Computed values

## ordered Ba0.5Ca0.5Se (P6_3/mmc)
SG4 results
cell volume per atom: 29.6 A^3/atom

## NbLi3S3Te (R3m)
PET-OMat-S (machine-learned potential) results
cell volume per atom: 29.8 A^3/atom

## MgBe3SeTe3 (R3m)
r2SCAN meta-GGA results
cell volume per atom: 23.7 A^3/atom

## ordered Mg0.2Zn0.8Te (I-4)
MACE-MPA-0 (machine-learned potential) results
cell volume per atom: 30.8 A^3/atom